Calculated properties

## aqueous peracetic acid–HF oxidation of the Si–H bond of SiH2(GeH3)–H as a molecular model of SiGe, 3 additional explicit water molecules, 1 M preassociated etchant, stepwise oxidation
r²SCAN-D4/SMD//B3LYP-D4 results
remark: this method missed its lab check
ΔG‡ at 25 °C (maximum rise in G from the reactants or any prior minimum): 96.5 kJ/mol
log10(k_Eyring/s⁻¹) per bond at 25 °C with 1 mol/L pre-associated etchant: -4.1

## cleavage by HF with HCl of the Si–O bond of Si(NH2)3–OSiH3, a silicon oxynitride cluster, in aqueous medium, microsolvated by 3 additional H2O, c(preassociated etchant) = 1 mol/L, associative path
r²SCAN-D4/SMD//B3LYP-D4 results
remark: this method missed its lab check; probably overstates the barrier, as another protonated group would leave first
ΔG‡ at 25 °C (maximum rise in G from the reactants or any prior on- or off-path minimum): 98.9 kJ/mol
log10(k_Eyring/s⁻¹) per bond at 25 °C with 1 mol/L pre-associated etchant: -4.5

## water-driven breaking of the Si–O bond in Si(OH)3–OPO(OH)2 (model cluster for PSG) in aqueous solution, promoted by NH3, 3 additional explicit H₂O, etchant at 1 mol L⁻¹, associative reaction path
r²SCAN-D4/SMD//B3LYP-D4 results
remark: this method missed its lab check
ΔG‡ at 25 °C (maximum rise in G from the reactants or any prior minimum): 47.9 kJ/mol
per-bond log10 TST rate (rate in s⁻¹) for 1 M etchant at T = 25 °C: 4.4

## aqueous cleavage of the Si-N bond of Si(OPO(OH)2)(OH)2-NHSiH3 (a cluster model of nitride in phosphoric acid) by HF with H3PO4, microsolvated by 3 additional H2O, c(preassociated etchant) = 1 mol/L, competing associative path, not the lowest path found
ωB97M-V/C-PCM//B3LYP-D4 results
remark: this method missed its lab check; ωB97M-V's Si-N barriers are far below those from measured etch rates
ΔG‡ at 25 °C (maximum rise in G from the reactants or any prior minimum): 42.8 kJ/mol

## aqueous Si–Si hydrolysis of the silicon model cluster SiH(SiH3)2–SiH3, +4 explicit H2O, pure H2O, associative, not the lowest path found
ωB97M-V/SMD//B3LYP-D4 results
remark: this method missed its lab check
ΔG‡ at 25 °C (maximum rise in G from the reactants or any prior minimum): 149.2 kJ/mol

## the aqueous cleavage of the Si-N bond of Si(OH)3-NHSi(NH2)3 (a cluster model of silicon nitride) by acid hydrolysis with H3O⁺, 3 further explicit waters, etchant at 1 mol/L, associative path
ωB97M-V/C-PCM//B3LYP-D4 results
remark: this method missed its lab check; ωB97M-V's Si-N barriers are far below those from measured etch rates
ΔG‡ at 25 °C (maximum rise in G from the reactants or any prior minimum): 53.7 kJ/mol
per-bond log10 TST rate (rate in s⁻¹) for 1 M etchant at T = 25 °C: 3.4

## the aqueous cleavage of the Ge-O bond of GeH(SiH3)2-OH (a cluster model of SiGe) by HF, 3 further explicit waters, etchant at 1 mol/L, an alternative to the lowest path found, direct path with no adduct
ωB97M-V/C-PCM//B3LYP-D4 results
remark: this method missed its lab check
ΔG‡ at 25 °C (maximum rise in G from the reactants or any prior minimum): 71.2 kJ/mol

## aqueous-phase Hf–O bond breaking by HCl in the Hf(OH)3-OTi(OH)3 cluster modelling doped or mixed-composition HfO2, microsolvated by 3 additional waters, etchant at 1 mol L⁻¹ with its components already associated, alternative to the lowest-energy path found, new group first adds to the metal
r²SCAN-D4/SMD//B3LYP-D4 results
remark: this method missed its lab check; the metal has fewer neighbors than in many solids, so may react far more easily than its film; the metal may hold too few waters; ωB97M-V's barriers on metals are below measured ones; forms with a further bridge, which can be much lower, were left out
ΔG‡ at 25 °C (maximum rise in G from the reactants or any prior minimum): 67.4 kJ/mol

## F⁻(aq) with NH4⁺(aq) cleaving the Si-Si bond of SiHF-Si on an edge of a ten-atom silicon cluster capped with H modelling a (100) surface, microsolvated by 3 additional H2O, c(preassociated etchant) = 1 mol/L, competing associative path, not the lowest path found
r²SCAN-D4/SMD//B3LYP-D4 results
remark: this method missed its lab check; rough, as a constrained structure stands in for a saddle
ΔG‡ at 25 °C (maximum rise in G from the reactants or any prior minimum): 56.8 kJ/mol

## aqueous-phase Hf–O bond breaking by H3PO4 in the Hf(OH)3-OZr(OH)3 cluster modelling doped or mixed-composition HfO2, microsolvated by 3 extra waters, 1 mol/L etchant, metal binds the entering ligand first
ωB97M-V/C-PCM//B3LYP-D4 results
remark: this method missed its lab check; the metal has fewer neighbors than in many solids, so may react far more easily than its film; the metal may hold too few waters; ωB97M-V's barriers on metals are below measured ones; forms with a further bridge, which can be much lower, were left out
ΔG‡ at 25 °C (maximum rise in G from the reactants or any prior on- or off-path minimum): 75.7 kJ/mol
per-bond log10 TST rate (rate in s⁻¹) for 1 M etchant at T = 25 °C: -0.5

## F⁻-induced Si–Ge bond scission in the SiGe model cluster SiH2(GeH3)-GeH3 in water, 2 added explicit waters, c(etchant) = 1 mol/L, associative path instead of the lowest path located
LC-ωPBE-D3(BJ)/SMD//B3LYP-D4 results
remark: this method missed its lab check; rough, as a constrained structure stands in for a saddle; ωB97M-V's barriers for Ge and SiGe are far above those from measured etch rates
ΔG‡ at 25 °C (maximum rise in G from the reactants or any prior minimum): 83.5 kJ/mol

## aqueous cleavage of the Si-O bond of Si-OH at a corner of the cube Si8O12, whose other corners bear H (a cluster model of SiO2) by H3PO4, 3 added explicit waters, c(etchant) = 1 mol/L, associative path instead of the lowest path located
r²SCAN-D4/SMD//B3LYP-D4 results
remark: this method missed its lab check
ΔG‡ at 25 °C (maximum rise in G from the reactants or any prior minimum): 72.0 kJ/mol

## wet-etch step in which aqueous HF2⁻ breaks the Si-O bond of the SiO2 cluster model SiF3-OSiH3, no explicit water beyond the model, etchant concentration 1 mol·L⁻¹, associative mechanism
LC-ωPBE-D3(BJ)/SMD//B3LYP-D4 results
remark: this method missed its lab check; with so few waters the barrier may be far off
ΔG‡ at 25 °C (maximum rise in G from the reactants or any prior minimum): 60.0 kJ/mol
per-bond log10 TST rate (rate in s⁻¹) for 1 M etchant at T = 25 °C: 2.3

## splitting in aqueous solution, by the F⁻ anion with the NH4⁺ cation, of the Si–N bond in the Si(NH2)(OH)2-NH2 cluster used to model silicon nitride, microsolvated by 3 additional H2O, c(preassociated etchant) = 1 mol/L, associative path
r²SCAN-D4/SMD//B3LYP-D4 results
remark: this method missed its lab check; ωB97M-V's Si-N barriers are far below those from measured etch rates
ΔG‡ at 25 °C (maximum rise in G from the reactants or any prior minimum): 35.2 kJ/mol
log10(k_Eyring/s⁻¹) per bond at 25 °C with 1 mol/L pre-associated etchant: 6.6

## wet-etch step in which aqueous HF2⁻ breaks the Si-O bond of the SiO2 cluster model Si(OH)2F-OSi(OH)3, 2 additional explicit H₂O, etchant at 1 mol L⁻¹, associative reaction path
PBE0-D3(BJ)/SMD//B3LYP-D4 results
remark: this method missed its lab check
ΔG‡ at 25 °C (maximum rise in G from the reactants or any prior minimum): 48.1 kJ/mol
per-bond log10 TST rate (rate in s⁻¹) for 1 M etchant at T = 25 °C: 4.4

## the aqueous cleavage of the Sn-O bond of SnF3-OSi(OH)3 (a cluster model of a silicate of Sn) by F⁻, 3 further explicit waters, etchant at 1 mol/L, a path on which the metal first binds the new group
ωB97M-V/SMD//B3LYP-D4 results
remark: this method missed its lab check; rough, as its top isn't a saddle; the metal has fewer neighbors than in many solids, so may react far more easily than its film; the metal may hold too few waters; ωB97M-V's barriers on metals are below measured ones; forms with a further bridge, which can be much lower, were left out
ΔG‡ at 25 °C (maximum rise in G from the reactants or any prior minimum): 70.5 kJ/mol
per-bond log10 TST rate (rate in s⁻¹) for 1 M etchant at T = 25 °C: 0.4

## the aqueous cleavage of the Si-N bond of SiF3-NHSiH3 (a cluster model of silicon nitride) by OH⁻, 1 further explicit water, etchant at 1 mol/L, associative path
PBE0-D3(BJ)/SMD//B3LYP-D4 results
remark: this method missed its lab check; with so few waters the barrier may be far off; ωB97M-V's Si-N barriers are far below those from measured etch rates
ΔG‡ at 25 °C (maximum rise in G from the reactants or any prior minimum): 63.4 kJ/mol
per-bond log10 TST rate (rate in s⁻¹) for 1 M etchant at T = 25 °C: 1.7

## Ti-O bond breaking by HF(aq) in TiO2 modeled as a TiF3-OTi(OH)3 cluster, microsolvated by 3 extra waters, 1 mol/L etchant, metal binds the entering ligand first
ωB97M-V/SMD//B3LYP-D4 results
remark: this method missed its lab check; the metal has fewer neighbors than in many solids, so may react far more easily than its film; the metal may hold too few waters; ωB97M-V's barriers on metals are below measured ones; forms with a further bridge, which can be much lower, were left out
ΔG‡ at 25 °C (maximum rise in G from the reactants or any prior minimum): 54.6 kJ/mol
per-bond log10 TST rate (rate in s⁻¹) for 1 M etchant at T = 25 °C: 3.2

## splitting in aqueous solution, by the F⁻ anion with the NH4⁺ cation, of the Si–N bond in the Si(NHSiH3)2(NH2)-NH2 cluster used to model silicon nitride, microsolvated by 3 additional H2O, c(preassociated etchant) = 1 mol/L, competing associative path, not the lowest path found
LC-ωPBE-D3(BJ)/SMD//B3LYP-D4 results
remark: this method missed its lab check; ωB97M-V's Si-N barriers are far below those from measured etch rates
ΔG‡ at 25 °C (maximum rise in G from the reactants or any prior minimum): 43.9 kJ/mol

## breaking of the Si-N bond by F⁻(aq) in silicon nitride modeled as the cluster Si(NH2)2(OH)-NHSiH3, 6 additional explicit H₂O, etchant at 1 mol L⁻¹, associative reaction path
LC-ωPBE-D3(BJ)/SMD//B3LYP-D4 results
remark: this method missed its lab check; ωB97M-V's Si-N barriers are far below those from measured etch rates
ΔG‡ at 25 °C (maximum rise in G from the reactants or any prior minimum): 48.1 kJ/mol
per-bond log10 TST rate (rate in s⁻¹) for 1 M etchant at T = 25 °C: 4.4

## wet-etch step in which aqueous HF2⁻ breaks the Zr-O bond of the ZrO2 cluster model Zr(OH)3-OZr(OH)3, +2 explicit H₂O, c(etchant) = 1 mol/L, metal first coordinates the entering group, alternative to the most favorable path found
LC-ωPBE-D3(BJ)/SMD//B3LYP-D4 results
remark: this method missed its lab check; the metal has fewer neighbors than in many solids, so may react far more easily than its film; the metal may hold too few waters; ωB97M-V's barriers on metals are below measured ones; forms with a further bridge, which can be much lower, were left out
ΔG‡ at 25 °C (maximum rise in G from the reactants or any prior minimum): 64.9 kJ/mol

## the aqueous cleavage of the Zn-O bond of Zn(OH)(H2O)2-OGa(OH)2(H2O) (a cluster model of an oxide of In, Ga, Zn or Sn, such as IGZO or ITO) by oxalic acid, 3 further explicit waters, etchant at 1 mol/L, a path on which the metal first binds the new group
LC-ωPBE-D3(BJ)/SMD//B3LYP-D4 results
remark: this method missed its lab check; the metal has fewer neighbors than in many solids, so may react far more easily than its film; the metal may hold too few waters; ωB97M-V's barriers on metals are below measured ones; forms with a further bridge, which can be much lower, were left out
ΔG‡ at 25 °C (maximum rise in G from the reactants or any prior minimum): 30.5 kJ/mol
per-bond log10 TST rate (rate in s⁻¹) for 1 M etchant at T = 25 °C: 7.4

## hydrolytic cleavage of the Si–N bond in water, aided by H3PO4, at a SiH-NH vertex of the otherwise H-capped Si4(NH)6 cage used to model silicon nitride, 3 additional explicit H₂O, etchant at 1 mol L⁻¹, associative reaction path
r²SCAN-D4/SMD//B3LYP-D4 results
remark: this method missed its lab check; rough, as its top isn't a saddle; ωB97M-V's Si-N barriers are far below those from measured etch rates
ΔG‡ at 25 °C (maximum rise in G from the reactants or any prior minimum): 10.9 kJ/mol
per-bond log10 TST rate (rate in s⁻¹) for 1 M etchant at T = 25 °C: 10.9

## aqueous cleavage of the Si-C bond of Si(OH)2-CH2 in the ring Si(OH)2CH2(SiH2CH2)2 (a cluster model of SiC or SiCO) by HF2⁻, 3 additional explicit H₂O, etchant at 1 mol L⁻¹, associative reaction path
PBE0-D3(BJ)/SMD//B3LYP-D4 results
remark: this method missed its lab check
ΔG‡ at 25 °C (maximum rise in G from the reactants or any prior minimum): 153.8 kJ/mol
per-bond log10 TST rate (rate in s⁻¹) for 1 M etchant at T = 25 °C: -14.2